Calculated properties

At the ωB97M-V//ωB97X-D3(BJ) level, the gas-phase dissociation Rh(NMe2)3⁻ → Rh(NMe2)2 + NMe2⁻ (remark: not checked against measurements) shows a dissociation energy at 0 K of 2.53 eV. According to ωB97M-V//ωB97X-D3(BJ), the gas-phase dissociation InH3(PMe3)⁻ (in loosely held pieces) → InH2(PMe3) + H⁻ (remark: not checked against measurements; the ion is at best metastable; a dipole-bound anion wouldn't show in this basis) has a dissociation energy at 0 K of 2.33 eV. According to ωB97M-V//ωB97X-D3(BJ), the gas-phase dissociation TaF5(py)⁺ → TaF5 + pyridine⁺ (py: pyridine) (remark: not checked against measurements) has a dissociation energy at 0 K of 0.32 eV. According to ωB97M-V//ωB97X-D3(BJ), the gas-phase fragmentation of CoBr₂⁺ to Br⁺ and neutral CoBr (remark: not checked against measurements; a ground state's spin is unsure) has a dissociation energy at 0 K of 4.70 eV. At the ωB97M-V//ωB97X-D3(BJ) level, the gas-phase dissociation SnH3(vinyl)⁻ → SnH2(vinyl) + H⁻ (remark: not checked against measurements; the ion is at best metastable) shows a dissociation energy at 0 K of 1.92 eV. At the ωB97M-V//ωB97X-D3(BJ) level, the gas-phase dissociation RhH(PF3)⁻ → Rh(PF3)⁻ + H (remark: not checked against measurements) shows a dissociation energy at 0 K of 3.00 eV. According to ωB97M-V//ωB97X-D3(BJ), the gas-phase dissociation InH(OH)⁻ → In(OH) + H⁻ (remark: not checked against measurements) has a dissociation energy at 0 K of 1.86 eV. According to ωB97M-V//ωB97X-D3(BJ), loss of NiPr₂ from gas-phase SiF₂(NiPr₂)⁺ to form SiF₂⁺ (remark: not checked against measurements) has a dissociation energy at 0 K of 6.02 eV. According to ωB97M-V//ωB97X-D3(BJ), the gas-phase dissociation ZrCl2(NMe2)2⁻ → ZrCl(NMe2)2 + Cl⁻ (remark: not checked against measurements) has a dissociation energy at 0 K of 2.20 eV. According to ωB97M-V//ωB97X-D3(BJ), GeCl₂(NSi₂H₆)⁺ formation from gaseous GeCl₃(NSi₂H₆)⁺ by neutral loss of Cl (remark: not checked against measurements) has a dissociation energy at 0 K of 1.97 eV. According to ωB97M-V//ωB97X-D3(BJ), the gas-phase dissociation B(SH)2⁻ → B(SH) + SH⁻ (remark: not checked against measurements) has a dissociation energy at 0 K of 2.23 eV. According to ωB97M-V//ωB97X-D3(BJ), the gas-phase dissociation Ge(OH)(dmap)⁺ → Ge(OH) + dmap⁺ (rearranged) (dmap: 1-dimethylamino-2-propoxo) (remark: not checked against measurements) has a dissociation energy at 0 K of 1.60 eV. According to ωB97M-V//ωB97X-D3(BJ), the gas-phase dissociation IrBr⁺ → Ir + Br⁺ (remark: not checked against measurements; includes a large, rough spin-orbit shift) has a dissociation energy at 0 K of 5.86 eV. According to ωB97M-V//ωB97X-D3(BJ), the gas-phase dissociation Si(nPr)Cl2⁻ → SiCl2 + nPr⁻ (remark: not checked against measurements) has a dissociation energy at 0 K of 4.16 eV. According to ωB97M-V//ωB97X-D3(BJ), the gas-phase dissociation SnF(dmamp)⁺ → Sn(dmamp)⁺ + F (dmamp: 1-dimethylamino-2-methyl-2-propoxo) (remark: not checked against measurements) has a dissociation energy at 0 K of 2.56 eV. At the ωB97M-V//ωB97X-D3(BJ) level, the gas-phase dissociation Rh(EtCp)(cod)⁺ → Rh(EtCp) + cod⁺ (cod: 1,5-cyclooctadiene) (remark: not checked against measurements) shows a dissociation energy at 0 K of 5.64 eV. At the ωB97M-V//ωB97X-D3(BJ) level, the gas-phase dissociation BHMe⁻ → BH + CH3⁻ (remark: not checked against measurements) shows a dissociation energy at 0 K of 3.55 eV. At the ωB97M-V//ωB97X-D3(BJ) level, the gas-phase dissociation SiMeI⁺ → SiI + CH3⁺ (remark: not checked against measurements) shows a dissociation energy at 0 K of 4.54 eV. At the ωB97M-V//ωB97X-D3(BJ) level, the gas-phase dissociation Et2O⁺ → CH3CHOCH2CH3 + H⁺ (parent molecule: diethyl ether) (remark: not checked against measurements) shows a dissociation energy at 0 K of 8.09 eV. According to ωB97M-V//ωB97X-D3(BJ), the gas-phase dissociation Fe(C2H4)(CO)4⁻ (in loosely held pieces) → Fe(C2H4)(CO)3⁻ + CO (remark: not checked against measurements; the double hybrid and the other functionals disagree) has a dissociation energy at 0 K of 0.42 eV. According to ωB97M-V//ωB97X-D3(BJ), the gas-phase dissociation AlMe2(CH2tBu)⁺ → AlMe(CH2tBu)⁺ + CH3 (remark: not checked against measurements) has a dissociation energy at 0 K of 1.03 eV. At the ωB97M-V//ωB97X-D3(BJ) level, the gas-phase fragmentation of the rearranged RuH₂Cl⁺ cation to RuHCl⁺ and atomic hydrogen (remark: not checked against measurements; a ground state's spin is unsure) shows a dissociation energy at 0 K of 2.80 eV. According to ωB97M-V//ωB97X-D3(BJ), the gas-phase dissociation ZrF4(NH3)⁻ → ZrF3(NH3) + F⁻ (remark: not checked against measurements; the ion is at best metastable; a dipole-bound anion wouldn't show in this basis) has a dissociation energy at 0 K of 3.36 eV. According to ωB97M-V//ωB97X-D3(BJ), loss of SiH₃ from gas-phase Zn(SiH₃)₂⁺ to form Zn(SiH₃)⁺ (remark: not checked against measurements) has a dissociation energy at 0 K of 1.36 eV.